First-principles data

Within DFT-r2SCAN, a missing Mg atom next to the H interstitial (V_{Mg}–H_{i}) in rock-salt MgO (charge state -1) is found to have a Bader atomic charge at a single Mg site (distance to defect centre: 4.3 Å) of 1.66 e and a Bader atomic charge at a single Mg site (distance to defect centre: 4.7 Å) of 1.66 e.